With r2SCAN+rVV10, we obtain for LiPbBiCl6 (P-31c) an n-type DOS effective mass of 2.2 m_e, an effective density of states for electrons at T = 300 K of 8.3e+19 cm^-3, a gap to the next-higher conduction band of 0.00 eV, an effective hole mass of 0.85 m_e, a hole DOS mass m<sub>dh</sub> of 0.81 m_e and an effective density of states in the valence band at 300 K of 1.8e+19 cm^-3.